DFT results

Formula	Symmetry	Case	experiment	Method	Remark	Result
Zn<sub>3</sub>HfTi<sub>2</sub>N<sub>6</sub>	No. 12	-	-	PET-OMat-S (machine-learned potential)	-	lowest optical phonon at the zone centre (negative if imaginary) -162.6 cm⁻¹
AgHg<sub>2</sub>BSe<sub>3</sub>S	No. 31	-	-	HSE06	-	density 7.032 g/cm³; mean distance to the nearest neighbour 2.226 Å; lattice constant a 8.114 Å; lattice constant b 6.957 Å; lattice constant c 6.599 Å; mean distance from S to its nearest neighbour 1.907 Å
In2Al4P3Sb3	P3m1	-	-	HSE06	-	calculated band gap 0.25 eV
galena (lead(II) sulfide)	No. 225	(111)-plane biaxial strain: +2%, cell clamped out of plane	unstrained PbS (galena, Fm-3m): band gap = 0.4 eV	r2SCAN0	-	calculated band gap 1.66 eV
Ba<sub>2</sub>AuIn<sub>3</sub>	No. 8	-	-	PBEsol	-	volume 29.6 Å³ per atom
Ga5As2Sb3	R3m	-	-	optB86b-vdW	doubtful: it includes the strain energy of another functional's geometry	formation energy -0.17 eV per atom
Sn<sub>4</sub>SiGe<sub>3</sub>	No. 25	+4.5% [001]/[100] shear strain	-	rev-vdW-DF2	-	density of states within about 0.2 eV of the Fermi level 0.144 states/eV per atom; energy relative to the unstrained cell 5.890 meV/atom; shear stress 1.379 GPa
AgInS<sub>2</sub> (AIS)	No. 31	-	-	PET-OMAD-S (machine-learned potential)	-	formation energy -0.36 eV per atom